First-principles data

crystal  symmetry  system  method  D(E) averaged from about 0.4 eV below to about 0.4 eV above EF [states/eV per atom]
SnGe7Si2  Cm, monoclinic  neutral Ge-on-Si antisite (Ge_Si) (next to 3 Ge and 1 Sn), 40-atom host supercell  SCAN  0.046
MoTaN2  P63/mmc, hexagonal  -  r²SCAN+rVV10  0.262